DFT results

CH3CH2CH2CH adsorbed on CoSi(100) exposing both Co and Si atoms was studied in RPBE//rev-vdW-DF2 (remark: the same calculation in rev-vdW-DF2 missed its lab check), where its E_f (vs. CH4(g), H2(g)) equals 3.62 eV.
Within PBE0-D3(BJ)//ωB97X-D3(BJ), electron-impact ion-pair formation from gas-phase CH3CHF2 giving CH3CF2⁺ and H⁻ (parent molecule: 1,1-difluoroethane) (remark: not checked against measurements) is found to have a 0 K thermochemical threshold energy of 11.25 eV.
N diffusion into the Ir(100) surface (1.7 N atoms/nm², from its most stable site on the surface to that up to 2.15 Å deep) was studied in RPBE on rescaled rev-vdW-DF2 geometries (remark: the real surface reconstructs, unlike this one), where its Ea (overall, without ZPE) equals 2.41 eV.
LuOs2 in P63/mmc (averaged over orientations, single crystal with fully diffuse surfaces) was studied in r2SCAN + SOC + a Boltzmann size-effect model (remark: not checked against measurements; its bulk resistivity comes from a calculation that missed its lab check; the mean free path is too short for Boltzmann transport to be reliable), where its film resistivity ρ at t = 5 nm, T = 295 K equals 145 micro-ohm cm, its film resistivity ρ at t = 10 nm, T = 295 K equals 138 micro-ohm cm, its film resistivity ρ at t = 20 nm, T = 295 K equals 134 micro-ohm cm and its film resistivity ρ at t = 50 nm, T = 295 K equals 132 micro-ohm cm.
O at an interstitial site in amorphous In-Zn oxide (In:Zn = 1:5 at. ratio) (at a site where it rests at charge 0 as a peroxide ion, with O bonded to In at 2.16 Å, In at 2.21 Å, and O bonded to Zn at 1.97 Å, Zn at 2.00 Å, Fermi level at the conduction band minimum, against ½O2) was studied in DD-PBE0 (remark: a learned potential made the glass; not checked against measurements, and a related check on crystals missed; one site in one model), where its formation energy of the defect in the 0 charge state equals 0.66 eV and its formation energy of the defect in the -2 charge state equals -1.51 eV.
iodine abstraction from adsorbed Al(N(CH3)2)2I by the aluminum/scandium-terminated (111) face of Al3Sc to leave Al(N(CH3)2)2 and I on the surface was studied in optB88-vdW//rev-vdW-DF2 (remark: the same calculation in rev-vdW-DF2 missed its lab check; no saddle, as the path falls straight to the products), where its barrier along the proposed path, relative to the adsorbed reactant equals 0.06 eV and its apparent activation energy along the proposed path, relative to the reactant in the gas phase equals -2.23 eV.
Within ωB97M-V//ωB97X-D3(BJ), gaseous WCpH2⁺ (triplet, cation of: (cyclopentadienyl)dihydridotungsten) (remark: the singlet is spin-contaminated, so the true gap is probably about twice this) is found to have an E(singlet) − E(triplet) of 0.30 eV.
Within ωB97M-V/SMD//B3LYP-D4, the aqueous cleavage of the Si-O bond of SiF3-OH by OH⁻ (3 further explicit waters, etchant at 1 mol/L, associative path) (remark: this method missed its lab check) is found to have a ΔG‡ at 25 °C (maximum rise in G from the reactants or any prior minimum) of 68.0 kJ/mol and a log10 of the per-bond transition state theory rate in s⁻¹ at 25 °C in 1 M etchant of 0.9.
Within HSE06-D3(BJ)//r2SCAN+rVV10 with a ωB97M-V cluster correction, the reaction SiH2(g) + Cl* → SiH2Cl* (insertion in a surface bond) at a surface Si atom on chlorine-passivated silicon (110) surface (1.25 nm² cell) (remark: not checked against measurements; includes the strain of a crowded layer) is found to have a ΔE‡ (from the adsorbed state) of 0.47 eV and a reverse activation energy of 2.46 eV.
Within PBEsol + non-self-consistent spin-orbit coupling on rescaled r2SCAN geometries, a free-standing 0.89 nm thick (110) film of Mo in Im-3m (4 atomic layers, 300 K, current along [001]) (remark: not checked against measurements) is found to have a G_ball/W of 19.8 G₀/nm, a ballistic conductance normalised to cross-sectional area of 1.73 ×10¹⁵ S/m², a per-area ballistic conductance ratio (G/A)/(G/A)_bulk of 1.34 and a σ/σ_bulk in the constant relaxation time approximation with τ = τ_bulk of 1.11.
Within r2SCAN-D4//PBE0-D3(BJ), the gas-phase reaction Sr(OtBu)2 → Sr(OH)(OtBu) + Me2C=CH2 (remark: not checked against measurements) is found to have an enthalpy of activation, ΔH‡, at T = 298 K for one step of 246.8 kJ/mol.
The reaction Ti-O + H2O → Ti-OH + H-O of one molecule with one Ti-O bond in a-TiO2 (at one 2.02 Å bond picked as typical, with the attacked Ti bonded to 6 O, and the leaving O to 3 Ti at angles of 101° and 138° to the bond) was studied in PBE0-D3(BJ) on r2SCAN+rVV10 geometries (remark: a learned potential made the glass; the attacked bond doesn't fully break; a higher saddle may lie on the way), where its calculated E_LUMO − E_HOMO at Γ for the TS cell equals 4.86 eV.